Computed values

D019 Co3Mo, substitutional Re on the Mo site, 25% Re-doped / PBEsol+DMFT / highest long-lived on-site d-electron moment in the paramagnetic (PM) phase: 0.237 μB / highest instantaneous on-site magnetic moment of the d electrons: 1.765 μB
HgTe (P3221), Ca substituting for Hg, 1 in 12 / PET-OMat-S (machine-learned potential) / ΔE_sub: -2.41 eV
Zn2AgSc (No. 225), substitutional Hf on the Sc site, 1 in every 8 substituted / DFT-r2SCAN / a: 6.397 Å / mean distance between the dopant and its 8 nearest neighbours: 2.764 Å / volume change per atom: -0.069 %
IrRuTaMg (No. 216) / PET-OMAD-S (machine-learned potential) / E_f: -0.50 eV per atom
AlIn4As2Sb3(100) surface (No. 44), 8.9 Å thick film / DFT-HSE06 / calculated direct gap Eg,dir: 1.293 eV
Pt6MnTa (No. 123) / DFT-r2SCAN / a: 3.961 Å / unit cell dimension c: 7.838 Å / ρ: 18.99 g/cm^3 / mean nearest-neighbor separation: 2.775 Å / average distance d_avg from Mn to the 12 nearest atoms: 2.804 Å
ReRb2Cl6 (No. 225), neutral He interstitial defect, periodic cell with 36 atoms / DFT-HSE06 (remark: not the ground state) / calculated largest eigenvalue gap in the neighborhood of the Fermi level: 2.863 eV / calculated E_LUMO − E_HOMO: 2.863 eV / total magnetic moment per cell: 12 μB / largest local magnetic moment (spin contribution): 2.133 μB
Cu4Pt (No. 87) / DFT-r2SCAN / E_f: -0.11 eV per atom
InRh2Zr2 (No. 127), neutral Rh on the In site, periodic cell with 30 atoms / BEEF-vdW / density of electronic states g(E) within roughly 0.4 eV on either side of the Fermi level: 0.696 states/eV per atom
RhIrP4 (No. 7) / SevenNet-l3i5 (machine-learned potential) / transverse sound velocity vt of the polycrystalline aggregate: 2.471 km s⁻¹ / Debye temperature from elastic constants: 333.6 K
InPdTi(10-10) surface (No. 194), 16.0 Å thick film / TASK / workfunction: 4.49 eV
Sc3Ti2TaN6 (C2/m), neutral Sc vacancy (site 2 of 2), 36-atom cell / DFT-PBEsol / density of electronic states g(E) within roughly 0.4 eV on either side of the Fermi level: 0.292 states/eV per atom
MgFr2F4(100) surface (No. 139), 8.4 Å thick film / DFT-r2SCAN / E_surf: 0.33 J m⁻²
AgAu8(110) surface (No. 139), 12.2 Å thick film / MS0 / workfunction: 5.14 eV
CuPt7 (No. 225), substitutional Ga on the Cu site, 1 in every 4 substituted / r2SCAN+SOC / density of electronic states g(E) within roughly 0.4 eV on either side of the Fermi level: 1.016 states/eV per atom
Ni2H (No. 164), neutral vacancy on the H sublattice, nickel-rich, 27 atoms/cell / AM05 (remark: doubtful: it includes the strain energy of another functional's geometry) / energy of formation: 0.25 eV
Ga2S2Te (No. 109), substitutional As on the Ga site, 1 in every 12 substituted / DFT-PBEsol / calculated largest eigenvalue gap in the neighborhood of the Fermi level: 1.250 eV / calculated E_LUMO − E_HOMO: 1.250 eV
Al7Ni (No. 225), substitutional Sn on the Al site (next to 12 Al), 1 in every 28 substituted / r2SCAN+SOC / density of electronic states g(E) within roughly 0.4 eV on either side of the Fermi level: 0.400 states/eV per atom
MgCaGe(100) surface (No. 62), 11.1 Å thick film / DFT-PBEsol (remark: doubtful) / workfunction: 2.12 eV
CaSrBa2Te4 (No. 10) / DFT-HSE06 (remark: doubtful: it includes the strain energy of another functional's geometry) / BaSrTe2–BaCaTe2 mixing energy (R-3m endmembers as reference): 4.734 meV per atom
B2 AlPd, substitutional Cd on the Pd site, 1 in every 16 substituted / DFT-PBEsol (remark: doubtful) / ΔE_sub: 2.29 eV
Ga4InAs2Sb3 (No. 8) / DFT-PBEsol / a: 7.360 Å / cell parameter along the b axis: 21.30 Å / unit cell dimension c: 4.249 Å
Al2GaPSb2 (No. 44) / DFT-r2SCAN / cell volume per atom: 26.0 Å^3/atom
scheelite-type CaMoO4 (I41/a), Ru substituting for Mo, 1 in 4 / DFT-r2SCAN / ΔE_sub: 5.77 eV
Co2NiAl (I-4m2) / PBEsol+DMFT / highest long-lived on-site d-electron moment in the paramagnetic (PM) phase: 0.861 μB / highest instantaneous on-site magnetic moment of the d electrons: 1.587 μB
teepleite (Na2H4BO4Cl) / DFT-HSE06 / calculated largest eigenvalue gap in the neighborhood of the Fermi level: 6.591 eV / calculated E_LUMO − E_HOMO: 6.591 eV
VMgO3 (No. 63), substitutional Sb on the Mg site, 1 in every 6 substituted / AM05+U / total magnetic moment per cell: 7 μB / largest local magnetic moment (spin contribution): 1.885 μB
TlLaSSe (No. 160) / DFT-r2SCAN / directional harmonic mean hole mass ⟨1/mh*⟩⁻¹: 0.403 m₀
Pb2CaO2Cl2, neutral vacancy on the Cl sublattice in a sheet, periodic cell with 35 atoms / DFT-HSE06 / vertical height h between the lowest and highest atoms: 4.041 Å / average outward breathing displacement of the defect's nearest neighbours: 0.174 Å / greatest distance moved by any host atom: 0.494 Å
Al3PtY4 (No. 25), substitutional Cu on the Pt site, 1 in every 4 substituted / rev-vdW-DF2 (remark: doubtful: it includes the strain energy of another functional's geometry) / ΔE_sub: 2.13 eV
InAuCu (No. 74) / vdW-DF-cx / density of electronic states g(E) within roughly 0.4 eV on either side of the Fermi level: 0.313 states/eV per atom
Zn2SSe (No. 25), substitutional Te on the S site (site 1 of 3), 1 in every 6 substituted / DFT-HSE06 (remark: doubtful: it includes the strain energy of another functional's geometry) / ΔE_sub: 0.90 eV